Calculated properties

| compound | space group | system | experiment | method | result |
|---|---|---|---|---|---|
| Ni2Si2Zr | I4/mmm | - | - | PET-OMAD-S (machine-learned potential) | elastic constant C44 89.98 GPa; Poisson's ratio (Hill average) 0.323; longitudinal speed of sound in a polycrystal 6.259 km/s; transverse speed of sound in a polycrystal 3.198 km/s; elastic Debye temperature 448.8 K |
| fcc iridium | Fm-3m | biaxially strained by -3% in the (001) plane | unstrained Ir (fcc, Fm-3m): band gap = 0 eV (a metal, no gap) | optB86b-vdW | calculated band gap 0.00 eV |
| cubic zirconium mononitride | - | at 10 gigapascals | ZrN (cubic rocksalt, Fm-3m) at ambient pressure: bulk modulus = 249 GPa | LDA | bulk modulus 327 GPa |
| C2Ta | P6/mmm | same cell size and shape as TaB2 | - | TPSS | density of states within about 0.2 eV of the Fermi level 0.466 states/eV per atom; mean Fermi velocity 8.067 10⁵ m/s |
| B2 GaRu | Pm-3m | same cell size and shape as RuAl | - | PBE | bulk modulus 227 GPa |
| OS3Zn4 | P-43m | - | - | PBEsol | volume 17.2 Å³ per atom |
| O3-sodium cobalt oxide | R-3m | at 10 gigapascals | - | PBEsol | volume 8.7 Å³ per atom |
| Ag2AuSn | P-6m2 | - | - | MACE-MPA-0 (machine-learned potential) | elastic constant C44 13.65 GPa; Poisson's ratio (Hill average) 0.410; longitudinal speed of sound in a polycrystal 2.753 km/s; transverse speed of sound in a polycrystal 1.077 km/s; elastic Debye temperature 133.4 K |